Computed values

| crystal | space group | case | method | remark | result | lab value |
|---|---|---|---|---|---|---|
| orthorhombic nitrosonium tetrafluoroborate | Pnma | - | HSE06 hybrid DFT | - | theoretical E<sub>g</sub>^dir 4.99 eV | - |
| tetragonal O<sub>26</sub>Sn<sub>4</sub>Ti<sub>9</sub> | I4<sub>1</sub>/amd | - | B3LYP | - | theoretical E<sub>g</sub>^dir 4.06 eV; theoretical energy gap including spin-orbit interaction 3.85 eV; ρ<sub>calc</sub> 4.57 g/cm^3; signed distance to the hull of all other phases (positive above) 47 meV/atom | - |
| La4Al3I6 | P-31m | - | r2SCAN meta-GGA | - | ρ<sub>calc</sub> 4.57 g/cm^3; signed distance to the hull of all other phases (positive above) 14 meV/atom; atomization energy per atom 3.95 eV/atom; electronic DOS g(E<sub>F</sub>) 0.25 per eV per atom | - |
| rhombohedral Cu<sub>3</sub>Mg<sub>2</sub>O<sub>6</sub>Sb | R-3c | - | Boltzmann equation in r2SCAN | - | off-diagonal share of the lattice thermal conductivity at room temperature from r2SCAN Boltzmann transport 2.78 %; r2SCAN Boltzmann-transport lattice thermal conductivity anisotropy (highest/lowest direction) at room temperature 1.23; lattice contribution to the thermal conductivity along the least conducting axis at room temperature, calculated by solving the BTE with the r²SCAN functional 14.37 W/m·K; mean relative spectral width of the phonon modes at room temperature from Boltzmann transport theory at the r²SCAN level 1.14 %; direction-averaged lattice contribution to the thermal conductivity at room temperature from Boltzmann transport theory at the r2SCAN level 15.47 W/m·K | - |
| orthorhombic B<sub>6</sub>HfMg<sub>2</sub> | Cmmm | - | DFT (PBEsol) | - | magnetic moment 0.00 μB/atom | - |
| trigonal Hf<sub>3</sub>OZr | P3m1 | - | DFT (PBEsol) | - | atomic volume 18.0 Å³ per atom | - |
| (010)-oriented monoclinic CaCuLiS<sub>4</sub>Si surface | Pc | - | r2SCAN meta-GGA | - | surface energy γ 0.27 J m⁻² | - |
| TiV2C3 | P-3m1 | - | r2SCAN meta-GGA | - | E<sub>form</sub> -0.69 eV/atom | - |
| trigonal As<sub>2</sub>MoTe<sub>2</sub> | P3m1 | temperature: 300 | r2SCAN+rVV10 | - | lattice thermal conductivity along the most conductive direction at room temperature (BTE, r2SCAN) 23.32 W/m·K; mean κ<sub>lat</sub> at room temperature with no phonon–isotope scattering (r2SCAN phonon BTE) 16.09 W/m·K; four-phonon scattering rate of heat-carrying phonons normalized to their total rate at room temperature (Boltzmann equation, r2SCAN functional) 10.0 %; Λ<sub>50</sub> at room temperature (phonon BTE, r2SCAN) 62.9 nm; r2SCAN-BTE κ<sub>l</sub> ∥ a at room temperature 23.32 W/m·K; κ<sub>L</sub> along b at room temperature (r2SCAN, phonon BTE) 23.32 W/m·K | - |
| CaPt3S4 | Pm-3n | - | r2SCAN meta-GGA | - | ρ<sub>calc</sub> 8.55 g/cm^3; signed distance to the hull of all other phases (positive above) 67 meV/atom; electronic DOS g(E<sub>F</sub>) 0.04 per eV per atom | - |
| monoclinic KO<sub>12</sub>Se<sub>2</sub>V<sub>3</sub> | Cm | - | r2SCAN meta-GGA | - | magnetic moment 0.00 μB/atom | - |
| (102)-oriented tetragonal MoV<sub>2</sub> surface | I4/mmm | - | r2SCAN meta-GGA | - | work function Φ 4.42 eV | - |
| (0001)-oriented hexagonal RhSn surface | P-62m | - | DFT (PBEsol) | - | work function Φ 4.46 eV | - |
| (331)-oriented cubic GeRhTa surface | F-43m | - | r2SCAN+rVV10 | may be polar | surface energy γ 2.60 J m⁻² | - |
| monoclinic BiLu<sub>7</sub>Mo<sub>4</sub>O<sub>24</sub> | P2 | - | r2SCAN+U | - | E<sub>form</sub> -2.95 eV/atom | - |
| SiC | Pnma | - | HSE06 hybrid DFT | - | theoretical E<sub>g</sub>^dir 3.31 eV; ρ<sub>calc</sub> 3.15 g/cm^3; signed distance to the hull of all other phases (positive above) 75 meV/atom | SiC (3C, F-43m): smallest direct gap 6.0 eV (298 K); SiC (phase not stated): density 3.21 g/cm³ (platelets) |